Simulation summary

Compound  Symmetry  Theory  Remark  Result
shandite Sn2Rh3S2  R-3m, rhombohedral  r2SCAN+rVV10  the magnetic order is undecided  largest atomic moment 0.14 μB; magnetisation 0.05 T; size of the spin polarisation at Fermi level 5 %; lead of parallel spins over the best other order 3.1 meV per magnetic atom
Ca3AgHf3F20 (calcium silver hafnium fluoride)  P6_3/m, hexagonal  r2SCAN0  -  largest atomic moment 0.65 μB; magnetisation 0.00 T
ScWO4 (scandium tungsten oxide)  P2/c, monoclinic  r2SCAN+U  -  largest atomic moment 0.40 μB; magnetisation 0.00 T; lead of parallel spins over the best other order -9.9 meV per magnetic atom
CeB2C  R-3m  DFT-r2SCAN  -  largest atomic moment 0.61 μB; magnetisation 0.00 T; size of the spin polarisation at Fermi level 0.00 %; lead of parallel spins over the best other order -10 meV per magnetic atom